DFT results

Compound  Case  Method  Remark  Result
acid dissociation [PO(OH)3] ⇌ [PO2(OH)2]⁻ + H⁺ in water  -  r2SCAN-D4/SMD//B3LYP-D4 with no outer waters and a literature proton hydration energy  the same calculation in ωB97M-V/SMD missed its lab check; the method's mean absolute error on like measurements is 4.0 log units  pKa at 25 °C 1.1
methylated amorphous SiO2 (a model of SiOCH), with 2.8 Si-CH3 and 1.4 OH per nm², carrying the product of O-H* + Ru(tmm)(CO)3 → O-Ru(CO)3(tmm·H)*  reaction Ru(CO)3(tmm·H)* + H2 → RuH(CO)3(tmm·H)* + H* (with that H on an atom that held the fragment), cell footprint 1.45 nm²  rev-vdW-DF2//r2SCAN+rVV10  not checked against measurements; one patch of a glass that a learned potential made; the precursor's own reaction is doubtful; the reference surface relaxed to a lower form; the slab may have a lower form; the surface rearranged as it relaxed  transition-state energy (relative to the separated reactants) 1.19 eV; reaction energy (from the separated reactants to the adsorbed products) 0.22 eV
vanadium-for-molybdenum substitution paired with an adjacent hydrogen adatom in free-standing 2H-phase monolayer MoTe2  -  rev-vdW-DF2  the same atoms are lower as another defect; not checked against measurements  binding energy (positive if they attract) (between neutral defects) 1.08 eV
a-InGaZnO4 cooled at a rate of 3 × 10¹² K/s  Zn atom (bonded to 5 O and 1 H; to 5 O without the defect; 1.82 Å from the defect) at interstitial H (charge -1; as H on metal; nearest metals Zn at 1.6 Å, Zn at 1.8 Å, Ga at 3.0 Å, Zn at 3.4 Å and Zn at 3.4 Å)  LAK on r2SCAN geometries  such values missed their lab check; a learned potential made the glass; usually not the lowest form at this charge; includes a lasting rearrangement of the glass  quadrupole coupling C_Q of ⁶⁷Zn 11.7 MHz
gas-phase dissociation SiF2(OtBu) → SiF(OtBu) + F  -  r2SCAN-D4//ωB97X-D3(BJ)  not checked against measurements  bond dissociation energy at 0 K 4.80 eV
interstitial carbon just below the silicon-terminated (112) surface of tetragonal WSi2  1.2 carbon atoms per nm², in the most stable of the sites lying up to 2.15 Å under the surface  r2SCAN+rVV10 on rescaled rev-vdW-DF2 geometries  the same calculation in rev-vdW-DF2 missed its lab check on pure metals  absorption energy (C taken from gaseous CH4 minus 2 H2, negative if exothermic) 3.26 eV; energy relative to C on the surface 0.92 eV
gaseous CoF2Cl  name: chlorodifluorocobalt  binary-encounter-Bethe (BEB) theory on Hartree-Fock orbitals with an ωB97M-V threshold  not checked against measurements; Hartree-Fock's electronic state may differ from DFT's  total electron-impact ionization cross section at 15 eV 0.283 Å²; total electron-impact ionization cross section at 20 eV 1.44 Å²; total electron-impact ionization cross section at 30 eV 3.67 Å²; total electron-impact ionization cross section at 50 eV 5.95 Å²; total electron-impact ionization cross section at 70 eV 6.79 Å²; total electron-impact ionization cross section at 100 eV 7.06 Å²
gaseous nPrNH2  name: propylamine  ωB97X-D3(BJ)  -  zero-point energy 3.320 eV
dissociation of adsorbed AlClI into AlI* and Cl* on Al-terminated Al3Ti(110)  -  harmonic transition-state theory on optB88-vdW//rev-vdW-DF2  the same calculation in rev-vdW-DF2 missed its lab check on barriers  log10 of the forward rate constant in s⁻¹ (200 °C) 8.4; log10 of the forward rate constant in s⁻¹ (300 °C) 9.1; log10 of the forward rate constant in s⁻¹ (400 °C) 9.7; log10 of the backward rate constant in s⁻¹ (300 °C, per site at unit coverages) 12.3
zinc-blende Si0.5Ge0.5  Ta_{i} migration, an ordered alloy, path: the lowest for long-range travel, charge 0  r²SCAN  a change of spin could lower the barrier; not checked against measurements  lowest principal value of the saddle's elastic dipole less the ground state's orientation average (positive if it expands the crystal) 7.6 eV; middle principal value of the saddle's elastic dipole less the ground state's orientation average (positive if it expands the crystal) 7.6 eV; highest principal value of the saddle's elastic dipole less the ground state's orientation average (positive if it expands the crystal) 9.1 eV
deposition of MoSi2(s) from MoBr4(g) and 8 SiH2Cl2(g), releasing 4 SiCl4(g), 2 SiBr2(g) and 8 H2(g)  -  RPBE//rev-vdW-DF2  this method missed its lab check, putting depositions too far uphill  electronic reaction energy -0.23 eV; reaction free energy with each gas at 1 bar (200 °C) -2.57 eV; reaction free energy with each gas at 1 bar (300 °C) -2.97 eV; reaction free energy with each gas at 1 bar (400 °C) -3.39 eV
the gas-phase reaction CH3CN → CH2CN + H  -  a collision-limit estimate on ωB97M-V//PBE0-D3(BJ) with Lindemann falloff  not checked against measurements  log10 of an upper bound on the rate constant in s⁻¹ (300 °C, in 100 Pa of N2) -21.2